DFT results

[r2SCAN+rVV10] H-terminated Si(100)-(2×1) (one H per dimer atom), etch step (*Si)2(*SiH)Si(CH3) + H2O(g) → (*Si)2Si(CH3)(OH) + *SiH2 (H2O breaking the Si-Si dimer bond), cell area 1.18 nm² (remark: not checked against measurements): energy change on adsorption of the intact reactant (negative if bound) = -0.21 eV, energy of reaction (infinitely separated reactants to product) = -0.71 eV